First-principles data

- SrPd2Ge2 (I4/mmm): PET-OMAD-S (machine-learned potential) volume 19.4 Å³/atom